DFT results

Q: What does HSE06+D3 give for Ag2HgI4 [I-4]?
A: The ΔEf is -0.3 eV/atom.

Task: estimate the r2SCAN, from the optical spectrum result for CaMgP2 [R-3m, No. 166].
Answer: Drude plasma frequency 3.57 eV

Q: What does DFT (r2SCAN) give for fcc gallium?
A: The ΔEf is 0.1 eV/atom.

Q: What does DFT (r2SCAN) give for SrSiN2 [P21/c] (remark: without LO-TO splitting)?
A: The highest Γ-point phonon frequency is 1087 cm⁻¹.

Task: estimate the hybrid DFT (HSE06) result for FeSe [P4/nmm].
Answer: theoretical band gap 1.6 eV

Task: estimate the DFT-PBEsol result for B2Be2O7Th [Pmn21, No. 31].
Answer: ρ_calc 6.40 g/cc

Q: What does DFT (r2SCAN) give for CMg6SiTi2 [P3m1, No. 156]?
A: The ΔEf is -0.2 eV/atom.

Task: estimate the r2SCAN with spin-orbit coupling result for PtSbSe [P213, No. 198].
Answer: average band spin splitting at the Fermi energy calculated with r2SCAN 40 meV

Q: What does isotropic Eliashberg theory in PBEsol give for GaMg2Tl [Fm-3m, No. 225]?
A: The isotropic Migdal–Eliashberg critical temperature is 2.2 K.

Q: What does DFT (r2SCAN) give for SrBi [P63/mmc]?
A: The ΔEf is -1.0 eV/atom.

Task: estimate the r2SCAN, of the electrons alone result for AlNa2Te4Tl [I-42m, No. 121].
Answer: refractive index anisotropy (Δn) 0.563 and refractive index 3.075

Task: estimate the r2SCAN with spin-orbit coupling result for Na2PdBr4 [C2/m].
Answer: VBM spin splitting (r2SCAN) 0.000 meV, Rashba parameter at the VBM (r2SCAN) 0.00 eV Å, CBM spin splitting (r2SCAN) 0.000 meV, Rashba parameter at the conduction band minimum (r2SCAN) 0.00 eV Å and ΔE_valley (VBM, r2SCAN) 0.000 meV

Q: What does r2SCAN, of the electrons alone give for zirconium trichloride [C2/m, No. 12]?
A: The refractive index anisotropy (Δn) is 0.591 and the refractive index is 2.067.

Q: What does r2SCAN+rVV10 give for SrMg2Sb2 [P-3m1]?
A: The magnetization M is 0.0 μ_B/atom.

Task: estimate the r2SCAN+U result for wolframite-type nickel molybdate [P2/c, No. 13].
Answer: magnetization M 0.0 μ_B/atom

Q: What does a switching path (energies and Berry phases in r2SCAN+rVV10) give for lead(II) oxide [Pmn21, No. 31]?
A: The intrinsic coercive field is 1.1 MV/cm.